1. MgAlGaHfO6 [R3]: r2SCAN-L enthalpy of mixing ΔH_mix from the R3 end members MgGa2HfO6 and MgAl2HfO6 5.273 meV atom⁻¹